[r2SCAN] Ti6In2O (space group Fm-3m, no. 225): unit cell dimension a = 8.329 Å, calculated density = 6.124 g/cm3, ⟨d_NN⟩ = 2.340 Å, smallest interatomic separation = 2.166 Å
[r2SCAN] titanium monosilicide (space group Cmmm, no. 65), (100) surface, 12.6 Å thick film: ⟨d_NN⟩ = 2.624 Å, vertical distance between the film's topmost and bottommost nuclei = 10.98 Å, smallest interatomic separation = 2.602 Å
[LDA] CaZn2GaAl (space group I-4m2, no. 119), (100) surface, 8.1 Å thick film (remark: doubtful: it includes the strain energy of another functional's geometry): surface energy = 1.33 J m⁻²
[PBEsol] Mo2RhCo5 (space group Amm2, no. 38), Nb_Mo (site 1 of 2), 1-in-8 replacement: unit cell dimension a = 4.090 Å, b = 5.159 Å, c lattice constant = 8.837 Å, average distance from the impurity site to the 12 nearest atoms = 2.580 Å, ΔV/V (per-atom volumes) = 0.472 %
[PBEsol] LaScNi2Si2 (space group P-3m1, no. 164), (11-20) surface, 4.1 Å thick film: calculated band gap E_g = 0.00 eV
[PBEsol] TaVGe (space group P4/nmm), neutral Ge vacancy, 24-atom cell: density of states within about 0.4 eV of the Fermi energy = 0.621 states/eV per atom
[PBEsol] Mg3Zn3Se4Te2 (space group P3m1, no. 156), As_Te (site 1 of 2), 1-in-6 replacement (remark: doubtful: the moment doesn't fit the electron count, so bands are partly filled on this k-mesh): net magnetic moment of the simulation cell (spin only) = 0.528 μB, max. atomic spin moment m_s = 0.066 μB
[HSE06] Ti5Ru4Zn (space group P4/mmm, no. 123), (110) surface, 8.6 Å thick film: calculated band gap E_g = 0.00 eV
[rev-vdW-DF2] CaIn2SnTe4 (space group P2/m, no. 10), Cd_In (site 2 of 2), 1-in-8 replacement: density of states within about 0.4 eV of the Fermi energy = 0.400 states/eV per atom
[r2SCAN+SOC] TaPt2Si3 (space group Pmc21), (010) surface, 9.3 Å film (remark: doubtful: it includes the strain energy of another functional's geometry): surface energy = 2.41 J m⁻²
[LDA] Y4C2Te (space group P21/m, no. 11), Se_Te, 1-in-4 replacement: density of states within about 0.4 eV of the Fermi energy = 0.527 states/eV per atom
[PBEsol] Ca2RhNi3Sb4 (space group C222, no. 21), Fe_Ni (4-fold site), 1-in-9 replacement: density of states within about 0.4 eV of the Fermi energy = 0.588 states/eV per atom, near-E_F spin polarization = -1.03 %, net magnetic moment of the simulation cell (spin only) = 2.326 μB, max. atomic spin moment m_s = 2.115 μB
[PET-OMat-S (machine-learned potential)] In5PAs3Sb (space group Imm2, no. 44): mean atomic volume = 30.3 A^3/atom
[HSE06] Ti2V2GeSi (space group P4mm, no. 99), Va_Ge^×, simulation box of 24 atoms: density of states within about 0.4 eV of the Fermi energy = 0.526 states/eV per atom
[PBEsol] Nb2Mo6C3N5 (space group P3m1, no. 156), W_Mo (site 2 of 6), 16.7% W doping: density of states within about 0.4 eV of the Fermi energy = 0.318 states/eV per atom
[PBEsol+SOC] Co2Ni2Cu (space group P-3m1): density of states within about 0.2 eV of the Fermi energy = 0.894 states/eV per atom, max. atomic spin moment m_s = 1.602 μB, largest magnitude of the atomic orbital moment μ_L = 0.062 μB
[PBEsol] NbNi2Si2 (space group I4/mmm), (100) surface, 3.6 Å film: density of states within about 0.2 eV of the Fermi energy = 1.036 states/eV per atom
[rigid-ion Morse (force field)] zirconium germanate (space group P4/nbm, no. 125) (remark: doubtful: the cell and its end members may not have kept one structure): energy of mixing ΔE_mix (reference states: GeO2 and ZrO2, both in space group Pbcn) = 79.17 meV/atom
[HSE06] ScZr2Zn5 (space group I4/mmm, no. 139), (100) surface, 8.9 Å thick film (remark: doubtful: it includes the strain energy of another functional's geometry): surface energy = 1.56 J m⁻²
[r2SCAN] HfTi4Mo3Si8 (space group Pmm2), As substituting for Si (site 2 of 4), 1 in 16: density of states within about 0.4 eV of the Fermi energy = 0.539 states/eV per atom
[PET-OMAD-S (machine-learned potential)] Nb5Cr (space group Cmmm, no. 65): mean atomic volume = 16.5 A^3/atom
[HISS] MnBiO4 (space group I41/amd, no. 141), (110) surface, 5.1 Å thick film: ionization potential (IP) = 7.49 eV
[r2SCAN+SOC] Cu3AsS4 (space group P-43m, no. 215), Au_As, 1-in-4 replacement: density of states within about 0.4 eV of the Fermi energy = 0.494 states/eV per atom
[HSE03] 1T-silicon ditelluride, Mn_Si, 1-in-9 replacement: max. atomic spin moment m_s = 3.791 μB